Simulation summary

r2SCAN meta-GGA run on ZrHf3Na2N6 in Cm (remark: doubtful) finished: hole mass (harmonic mean over directions) = 0.481 m_e
r²SCAN+rVV10 run on CdSnGeO4 in Pmc21 finished: hole mass (harmonic mean over directions) = 0.836 m_e
BEEF-vdW run on Al2AgAsSe2 in I-4m2 (remark: doubtful) finished: hole mass (harmonic mean over directions) = 0.326 m_e
N12 run on W2PbBaO8 in I-4m2 finished: hole mass (harmonic mean over directions) = 1.828 m_e, shear modulus (Hill average) = 8.30 GPa, Young's modulus (Hill average) = 23.78 GPa, elastic constant C11 = 98.29 GPa, elastic constant C12 = 26.62 GPa
HSE06 hybrid DFT run on In2GaAlSbAs2P in Cm finished: hole mass (harmonic mean over directions) = 0.140 m_e, energy of mixing from In2GaAlAs3P and In2GaAlSb3P in the Cm structure = 19.93 meV/atom
r2SCAN meta-GGA run on Ga2Sr3O6 in I4/mmm finished: hole mass (harmonic mean over directions) = 1.126 m_e
BLYP run on AlGaB2N4 in R3m finished: hole mass (harmonic mean over directions) = 0.650 m_e
SCAN run on OsTaLiGe in F-43m finished: hole mass (harmonic mean over directions) = 0.459 m_e
r2SCAN meta-GGA run on Cd3SnTe4 in I-42m finished: hole mass (harmonic mean over directions) = 0.627 m_e
r²SCAN+D3(BJ) run on YInBr6 in C2 finished: hole mass (harmonic mean over directions) = 1.538 m_e, highest zone-centre vibration of the computed cell = 214.4 cm⁻¹, energy of mixing from InBr3 and YBr3 in the C2/m structure = 12.41 meV/atom
DFT-LDA run on Ti2N2O in Cmc21 (remark: doubtful) finished: hole mass (harmonic mean over directions) = 1.894 m_e
r2SCAN meta-GGA run on GaCsTe2 in P4_2/m finished: hole mass (harmonic mean over directions) = 1.653 m_e, shear modulus (Hill average) = 2.94 GPa, Young's modulus (Hill average) = 7.65 GPa, energy relative to the C2/c structure = 44.54 meV/atom, Poisson's ratio (Hill average) = 0.299
r2SCAN meta-GGA run on InAl4P2As3 in R3m finished: hole mass (harmonic mean over directions) = 0.302 m_e
DFT-LDA run on Mg2Si2PSb2As in C2 finished: hole mass (harmonic mean over directions) = 0.192 m_e, energy of mixing from Mg2Si2PAs3 and Mg2Si2PSb3 in the C2 structure = 22.54 meV/atom
DFT (PBEsol) run on SnIn2TeO8 in Cmmm finished: hole mass (harmonic mean over directions) = 1.509 m_e, shear modulus (Hill average) = 71.70 GPa, Young's modulus (Hill average) = 188.3 GPa, Poisson's ratio (Hill average) = 0.313, longitudinal speed of sound in a polycrystal = 6.269 km/s
TASK run on AlGaCu2Te4 in I-42m finished: hole mass (harmonic mean over directions) = 0.277 m_e
LAK run on Al3Ga2N5 in R3m finished: hole mass (harmonic mean over directions) = 0.629 m_e
DFT (PBEsol) run on Mg2CuGaSe4 in I-42m finished: hole mass (harmonic mean over directions) = 0.424 m_e, shear modulus (Hill average) = 19.79 GPa, Young's modulus (Hill average) = 53.25 GPa, elastic constant C11 = 72.10 GPa, elastic constant C12 = 50.07 GPa
r2SCAN meta-GGA run on KCd2AlS4 in I-42m (remark: doubtful) finished: hole mass (harmonic mean over directions) = 0.580 m_e
r2SCAN meta-GGA run on Ag2Y2Ba2S2TeSe3 in Cm finished: hole mass (harmonic mean over directions) = 0.445 m_e, shear modulus (Hill average) = 28.57 GPa, Young's modulus (Hill average) = 71.86 GPa, highest zone-centre vibration of the computed cell = 245.8 cm⁻¹, energy of mixing from BaYAgSSe2 and BaYAgSTe2 in the Cmcm structure = 3.210 meV/atom, Poisson's ratio (Hill average) = 0.258
r2SCAN meta-GGA run on Pb3Ge4S3Se4 in R3m (remark: doubtful) finished: hole mass (harmonic mean over directions) = 0.228 m_e
SOGGA run on RhAgS2 in R3m finished: hole mass (harmonic mean over directions) = 1.659 m_e, shear modulus (Hill average) = 32.00 GPa, Young's modulus (Hill average) = 87.65 GPa, energy relative to the R-3m structure = 26.72 meV/atom, Poisson's ratio (Hill average) = 0.369
BEEF-vdW run on CdPb4Te2Se3 in Cm finished: hole mass (harmonic mean over directions) = 0.390 m_e
DFT-LDA run on Al2Cu2SSe3 in C2 finished: hole mass (harmonic mean over directions) = 0.415 m_e
r2SCAN meta-GGA run on CuCsSi2 in P4_2/mmc (remark: doubtful) finished: hole mass (harmonic mean over directions) = 0.686 m_e
DFT (PBEsol) run on GaAl2As2Sb in I-4m2 finished: hole mass (harmonic mean over directions) = 0.154 m_e, shear modulus (Hill average) = 35.61 GPa, Young's modulus (Hill average) = 90.08 GPa, elastic constant C11 = 118.3 GPa, elastic constant C12 = 25.30 GPa
r2SCAN meta-GGA run on Sc2TeSe3 in P1 (remark: doubtful: the gap is so narrow that the bands may be inverted) finished: hole mass (harmonic mean over directions) = 0.393 m_e
mBEEF run on ZrRb2ClI2Br3 in Fmm2 finished: hole mass (harmonic mean over directions) = 1.120 m_e
TASK run on Mg3Sn3Se5Te in P3m1 finished: hole mass (harmonic mean over directions) = 0.597 m_e
DFT (PBEsol) run on SnGeSe4 in P-42c (remark: doubtful: the gap is so narrow that the bands may be inverted) finished: hole mass (harmonic mean over directions) = 0.204 m_e
r²SCAN+rVV10 run on SnPdSeS2 in C2/m finished: hole mass (harmonic mean over directions) = 1.036 m_e, highest zone-centre vibration of the computed cell = 372.7 cm⁻¹, energy of mixing from PdSnSe3 and PdSnS3 in the C2/m structure = -3.389 meV/atom
r2SCAN meta-GGA run on PbIrNb in F-43m (remark: doubtful) finished: hole mass (harmonic mean over directions) = 0.688 m_e